Simulation summary

Task: estimate the PBE0-D3(BJ) result for gaseous BMe2(CH2tBu).
Answer: molecular dipole moment 0.15 D, energy of the highest-lying occupied molecular orbital -7.99 eV, calculated E_gap (HOMO-LUMO) 7.72 eV, E_ZPVE 594.4 kJ mol⁻¹, absolute entropy at 298 K (standard state) 428 J/(mol K) and harmonic ν̃ of the most intense IR band 3110 cm⁻¹

Task: estimate the transition-state theory on r2SCAN+rVV10 result for the reaction [C2H5O]* + Ru(tmm)(CO)3 → [C2H5O]Ru(tmm)(CO)2* + CO (Ru(tmm)(CO)3 = tricarbonyl(trimethylenemethane)ruthenium) at a full inhibitor layer of ethanol (bound by EtOH → C2H5O* + ½ H2; 4.2 per nm²), less one molecule per cell, on bare Pt(111) (1.67 nm² cell, gas at 10 Pa) (remark: not checked against measurements; with estimated vibrations).
Answer: log10 of the prefactor of the reaction from the adsorbed state in s⁻¹ at 250 °C 11.8 and log k (base 10, k in s⁻¹) for the surface reaction from the adsorbed state at 250 °C -4.1

Task: estimate the r2SCAN ΔSCF on r2SCAN+rVV10 geometries result for a surface Ru atom (bonded to O and 9 Ru, and to Cl of the adsorbate; 1.1 Å below the adsorbate-free surface's top heavy atom; one of 2 alike) beside reacted WOCl4 (split into Cl3OW (on O and Ru) and Cl (on Ru)) on (2×2)-O/Ru(0001) (0.25 ML, hcp hollow) (adsorbate coverage of 0.99 per nm²) (remark: its lab check passed, but had no case like this; other products may be lower).
Answer: Fermi-referenced Ru 3d5/2 XPS binding energy calibrated to a single measured peak 280.10 eV, Ru 3d5/2 binding energy shift relative to the substrate peak 0.10 eV, initial-state contribution to the Ru 3d5/2 core-level shift relative to the substrate peak 0.19 eV and final-state contribution to the Ru 3d5/2 core-level shift relative to the substrate peak -0.09 eV

Q: What does transition-state theory on rev-vdW-DF2 with r2SCAN+rVV10's prefactor give for a Ga adatom on bare GaN(10-10) (remark: the same calculation in r2SCAN+rVV10 missed its lab check on barriers)?
A: The per-path rate constant for hopping in the direction with the second-lowest barrier at 25 °C is 5.2e-05 s⁻¹, the per-path rate constant for hopping in the direction with the second-lowest barrier at 100 °C is 0.13 s⁻¹, the per-path rate constant for hopping in the direction with the second-lowest barrier at 250 °C is 920 s⁻¹ and the per-path rate constant for hopping in the direction with the second-lowest barrier at 400 °C is 130000 s⁻¹.

Q: What does rev-vdW-DF2 give for scission of surface-bound I2 to 2 surface-bound I atoms on the Al/Sc termination of Al3Sc(111) (remark: this method missed its lab check; no saddle, as the path falls straight to the products; a reactant or product has no intact minimum)?
A: The Ea,app along the proposed path (gas-phase reactant as reference) is -1.72 eV.

Task: estimate the ωB97M-V//ωB97X-D3(BJ) result for the gas-phase dissociation AlMe2(GeH3)⁻ → AlMe2⁻ + GeH3 (remark: not checked against measurements).
Answer: D(0 K) 2.50 eV

Task: estimate the r²SCAN result for an In atom (bonded to 5 O; 2.34 Å from the defect) at an O vacancy (charge +2; the missing O was bonded to 3 In; nearest metals In at 2.3 Å, In at 2.3 Å, In at 2.5 Å, In at 3.1 Å and In at 3.2 Å) in amorphous 10:1:1 indium-gallium-zinc oxide (remark: not checked against measurements; a learned potential made the glass; without the cell's charged background, about 0.2 eV higher per unit of positive charge; with the core hole its sign may differ).
Answer: initial-state In 1s binding energy relative to the average for indium in the defect-free film -0.07 eV and In 1s binding energy shift in the initial-state approximation, relative to the same atom without the defect -0.11 eV

Task: estimate the TASK result for a stack of SiO2 on relaxed Si0.5Ge0.5(001) (interface index 2) (remark: one small model of the interface; the alloy is an ordered stand-in; the same calculation in HSE06 missed its lab check).
Answer: valence band offset, E_VBM(Si0.5Ge0.5) − E_VBM(a-SiO2) 4.02 eV and conduction band step going from Si0.5Ge0.5 up to amorphous SiO2 3.58 eV

Q: What does LAK on r2SCAN geometries give for a Ga atom (neighbours O at 1.84, 1.85 and 1.90 Å; H at 1.53 Å; nearest metal Ga at 2.83 Å; 1.53 Å from the defect) at an O vacancy holding one H (charge -1; as H on metal; the missing O was bonded to 3 Ga; nearest metals Ga at 1.6 Å, Ga at 1.8 Å, Ga at 2.1 Å, Ga at 3.4 Å and Ga at 3.6 Å) in amorphous 1:3:2 indium-gallium-zinc oxide (remark: such values missed their lab check; a learned potential made the glass; metals trap two of the electrons, and in HSE06 such forms are almost never as stable as charge +1)?
A: The nuclear quadrupole coupling constant C_Q of ⁷¹Ga is -29.5 MHz and the η (EFG) is 0.71.

Task: estimate the HSE06 on r2SCAN geometries result for an O atom (bonded to 2 In and 2 Zn; 2.93 Å from the defect) at an O vacancy holding one H (charge +1; as H on metal; the missing O was bonded to 3 In and 1 Zn; nearest metals Zn at 2.0 Å, In at 2.1 Å, In at 2.2 Å, In at 2.7 Å and Zn at 2.8 Å) in amorphous In-Zn-O with In:Zn = 1:3 (remark: such values missed their lab check; a learned potential made the glass; the sign means little, as η is near 1).
Answer: C_Q(¹⁷O) 3.35 MHz

Q: What does LAK on r2SCAN geometries give for a Ga atom (bonded to 4 O; 2.55 Å from the defect) at interstitial H (charge -1; as a hydroxyl; nearest metals Ga at 2.4 Å, In at 2.4 Å, Ga at 2.6 Å, Ga at 2.7 Å and Ga at 3.3 Å) in amorphous 1:4:1 indium-gallium-zinc oxide (remark: such values missed their lab check; a learned potential made the glass; metals trap two of the electrons, and in HSE06 such forms are almost never as stable as charge +1; includes a lasting rearrangement of the glass)?
A: The nuclear quadrupole coupling constant C_Q of ⁷¹Ga is -20.7 MHz.

Task: estimate the DFT-LDA result for tetragonal HfO2:Ti (P42/nmc, Ti at 3.12% of cations) (zero stress, one Hf31TiO64 special quasirandom structure (SQS)) (remark: the same calculation in r2SCAN+rVV10 missed its lab check; functionals disagree widely).
Answer: ⟨ε^S⟩, static relative permittivity 54.5, smallest principal component of the clamped static dielectric tensor 18.9, intermediate principal static dielectric constant (strain-clamped) 71.4 and greatest principal value of the static relative permittivity tensor at zero strain change 73.3

Q: What does rev-vdW-DF2 give for *SiH2Cl2 → *SiHCl2 + *H on the Ni/Si-terminated NiSi(111) facet (remark: not checked against measurements)?
A: The surface reaction energy ΔE, each adsorbate in its own cell is -1.27 eV.

Task: estimate the HSE06 on r2SCAN geometries result for an O atom (bonded to 2 In and 2 Ga at 1.87 to 2.64 Å) in amorphous In-Ga-O with In:Ga = 3:1 (defect-free, melt-quenched sample 2) (remark: such values missed their lab check; a learned potential made the glass).
Answer: C_Q(¹⁷O) 4.04 MHz

Task: estimate the r2SCAN-D4//ωB97X-D3(BJ) result for dissociative electron capture by gaseous POBr to give PO⁻ and atomic bromine (remark: not checked against measurements).
Answer: thermochemical reaction threshold ΔE(0 K) 1.92 eV

Task: estimate the HSE result for an N atom (bonded to 3 Si at 1.71 to 1.76 Å; 1.8 Å from the defect's centre; 2.2 Å into the amorphous Si3N4 from the interface) at a Si dangling bond (backed by two N and one O) (charge +1; 1.9 Å into the amorphous Si3N4 from the interface) in a stack of SiO2 on the Si3N4 substrate (remark: one small model of the interface).
Answer: IAO atomic charge of nitrogen in the electronic ground state -1.10 e